compound  space group  case  functional  remark  result
Ta$_3$Pd$_2$Pt$_2$  Cmmm  -  r2SCAN  -  V$_{zz}$(Pt) 7.37 ×10²¹ V/m²; (V$_{xx}$ − V$_{yy}$)/V$_{zz}$ at the Pt site 0.90
Zn$_2$MnF$_6$  R3  -  r²SCAN + SOC  -  orbital magnetic moment of manganese with spins along c 0.002 μB; manganese orbital moment m$_{orb}$ for S ∥ a 0.002 μB
tetragonal C8 N8 Ni2 W1  I4/mcm, no. 140  hole carriers  r²SCAN + SOC  The undoped crystal's own electrons and holes change the coefficient by 10 μV/K or more up to 10¹⁸ per cm³ at 900 K, and the second set's often at heavier doping and lower temperature too. Those values hang on the gap, and on giving electrons and holes the same relaxation time. r2SCAN usually makes a gap too narrow  (S²σ/τ)_max at T = 600 K 6.6 ×10¹⁰ W/(m K² s); (S²σ/τ)_max at T = 900 K 6.4 ×10¹⁰ W/(m K² s)
CrTeS  P3m1  -  r²SCAN+rVV10  -  square root of the per-axis mean-square displacement (MSD) of Cr at 298 K 0.094 Å; square root of the per-axis mean-square displacement (MSD) of Te at 298 K 0.101 Å; square root of the per-axis mean-square displacement (MSD) of S at 298 K 0.096 Å
Cu$_2$TcBr$_6$  R$\bar{3}$  -  r²SCAN + SOC  -  magnetic anisotropy constant K 0.042 MJ/m³; magnetic anisotropy energy (MAE) 0.059 meV per magnetic atom
Zr3Ir2In3  P-62m  193Ir Mössbauer spectrum  r2SCAN  -  ΔE$_Q$(Ir) 4.05 mm/s; V$_{zz}$(Ir) 26.3 ×10²¹ V/m²; (V$_{xx}$ − V$_{yy}$)/V$_{zz}$ at the Ir site 0.00
La2Co3IrP4  P-4m2  -  r²SCAN + SOC  -  magnetic anisotropy constant K 1.39 MJ/m³; magnetic anisotropy energy (MAE) 1.3 meV per magnetic atom
amorphous Cu$_7$Mo$_3$ alloy  -  -  r2SCAN  a learned potential made the glass  tensile modulus 97.163 GPa
Na$_3$Zn$_2$PdO$_6$  C2/m  -  HSE06  -  calculated energy band gap 0.12 eV
Ta$_3$W$_2$Ir  P4/mmm  -  r2SCAN  -  V$_{zz}$(Ir) -25.4 ×10²¹ V/m²; (V$_{xx}$ − V$_{yy}$)/V$_{zz}$ at the Ir site 0.00; unsigned quadrupole coupling constant (QCC) of Ir 502 MHz; highest nuclear quadrupole resonance frequency of iridium 251 MHz
Sr$_3$YbRhO$_6$  R$\bar{3}$c  -  r2SCAN  -  number of electrons in occupied 5d states per Yb atom 1.2; barycentre of the filled part of the Yb 5d band referenced to the valence band edge E$_v$ -3.43 eV; number of electrons in occupied 4f states per Yb atom 13.1; barycentre of the filled part of the Yb 4f band referenced to the valence band edge E$_v$ -1.38 eV; number of electrons in occupied 4d states per Rh atom 7.3; barycentre of the filled part of the Rh 4d band referenced to the valence band edge E$_v$ -2.48 eV
YVSn  P4/nmm  -  r²SCAN + SOC  -  magnetic anisotropy constant K 0.61 MJ/m³; magnetic anisotropy energy (MAE) 0.27 meV per magnetic atom
rhombohedral perovskite LaAlO$_3$  -  magnesium-fluorine pair (Mg$_{\mathrm{Al}}$–F$_{\mathrm{O}}$)  HSE06  a level of F_O–Mg_Al may be missing; shallow levels aren't counted  maximum stable charge 2 e; lower limit of the stable charge-state range 0 e
V5Mn4Rh  P4/mmm  -  r²SCAN + SOC  -  orbital magnetic moment of rhodium with spins along c 0.028 μB
CoPd$_2$  Immm  -  r²SCAN + SOC  -  magnetic anisotropy constant K 1.38 MJ/m³; magnetic anisotropy energy (MAE) 0.36 meV per magnetic atom; μ₀H_a 4.6 T; magnetic hardness parameter κ 1.73; upper bound on (BH)_max 116 kJ/m³
BaAu$_2$Zn$_6$  P4/mmm  -  r2SCAN  -  V$_{zz}$(Au) -10.6 ×10²¹ V/m²; (V$_{xx}$ − V$_{yy}$)/V$_{zz}$ at the Au site 0.00
K6OCl3  R-3c  -  r²SCAN+rVV10  -  total magnetic moment per atom 0.00 μB/atom
BaHgZnF$_6$  P312  -  r2SCAN  -  V$_{zz}$(Hg) 10.8 ×10²¹ V/m²; (V$_{xx}$ − V$_{yy}$)/V$_{zz}$ at the Hg site 0.00
La$_2$Ti$_2$O$_5$Se$_2$  C2/m  CB electrons  r²SCAN + SOC  The undoped crystal's own electrons and holes change the coefficient by 10 μV/K or more up to 10¹⁹ per cm³ at 900 K, and the second set's often at heavier doping and lower temperature too. Those values hang on the gap, and on giving electrons and holes the same relaxation time. r2SCAN usually makes a gap too narrow. HSE06 gives these bands a gap of 1.50 eV  peak τ-scaled power factor σS²/τ at 300 K under the constraint abs(S) ≥ 100 μV K⁻¹ 5.1 ×10¹⁰ W/(m K² s)
CuSF  P-1  -  r2SCAN  -  Fermi-level density of states 0.25 per eV per atom; unenhanced Sommerfeld coefficient γ 1.80 mJ/(mol K²)
NiPd$_6$Au$_2$  C2/m  -  r2SCAN  -  unsigned quadrupole coupling constant (QCC) of Au 19.9 MHz; highest nuclear quadrupole resonance frequency of gold 10.5 MHz
MgCo3In2  P4/mmm  -  r2SCAN  With all its spins parallel, the crystal lies 53 meV per spin above this order in r2SCAN, which is far less than in the model. So its spins don't follow the model, and none of these values can be relied on  Neel temperature 245 K; smallest spin wave velocity 68 km/s
IrMoSe$_4$  P1  -  r²SCAN+rVV10  -  average Bader charge of Ir 0.16 e; average Bader charge of Mo 1.20 e; average Bader charge of Se -0.34 e
Ti$_4$CoNi$_3$  Pmma  -  r²SCAN + SOC  -  magnetic anisotropy constant K 0.025 MJ/m³; magnetic anisotropy energy (MAE) 0.017 meV per magnetic atom